Computed values

Q: What does r²SCAN on HSE06 geometries give for C on O's site in α-Al2O3 [R-3c] (charge +3, spin 1/2, about C1 symmetry, nucleus: O with 1 C at 1.41 Å and 3 Al at 1.89 to 2.19 Å, 1.41 Å from the atom with the most spin) (remark: in a test radical the isotropic part was over 25% off the all-electron value)?
A: The isotropic part of the ¹⁷O hyperfine tensor is -16.9 MHz and the ¹⁷O axial hyperfine parameter b with A∥ = a + 2b is -14.3 MHz.

Q: What does PBEsol on HSE06 geometries give for an iron substitutional on titanium (Fe_Ti) in rutile TiO2 (charge +1, spin 3/2, about C2v symmetry, nucleus: O with 1 Fe at 1.85 Å and 2 Ti at 1.98 to 2.07 Å, 1.85 Å from the atom with the most spin, mean of 4 alike) (remark: this charge is never the stable one; the ground state is unsure)?
A: The isotropic part of the ¹⁷O hyperfine tensor is -2.69 MHz, the ¹⁷O axial hyperfine parameter b with A∥ = a + 2b is 4.70 MHz, the ¹⁷O quadrupolar coupling constant C_Q is -4.42 MHz and the spin-up minus spin-down electron count in the atom's Voronoi cell is 0.107 electrons.

Task: estimate the HSE result for a scandium substitutional on indium (Sc_In) in bixbyite In2O3 [Ia-3] (charge +1, spin 1/2, on the In site with 6 O at a mean 2.19 Å, about C1 symmetry, nucleus: O with 4 In at 2.12 to 2.30 Å, 2.74 Å from the atom with the most spin).
Answer: isotropic part of the ¹⁷O hyperfine tensor -10.3 MHz, ¹⁷O axial hyperfine parameter b with A∥ = a + 2b -16.5 MHz, ¹⁷O quadrupolar coupling constant C_Q -1.77 MHz, η_Q 0.35, spin-up minus spin-down electron count in the atom's Voronoi cell 0.093 electrons and s-projected spin magnetization within the atom's PAW sphere 0.002 electrons

Q: What does HSE give for a vacancy of Zn next to interstitial H in wurtzite ZnO [P63mc] (charge +1, spin 1, about Cs symmetry, nucleus: O with 4 Zn at 1.95 to 1.99 Å, 3.04 Å from the atom with the most spin, mean of 2 alike)?
A: The isotropic part of the ¹⁷O hyperfine tensor is -1.80 MHz, the ¹⁷O axial hyperfine parameter b with A∥ = a + 2b is -3.01 MHz, the ¹⁷O quadrupolar coupling constant C_Q is -0.68 MHz, the η_Q is 0.29, the spin-up minus spin-down electron count in the atom's Voronoi cell is 0.032 electrons and the s-projected spin magnetization within the atom's PAW sphere is 0.001 electrons.